Q: What does PBEsol give for Sn$_{5}$Co$_{4}$Fe [P4/mmm, no. 123]?
A: The net moment is 0.37 μB/atom.

Q: What does PBEsol give for GaFe [Pm$\bar{3}$m, no. 221] (on the lattice of AgGa)?
A: The net moment is 1.25 μB/atom.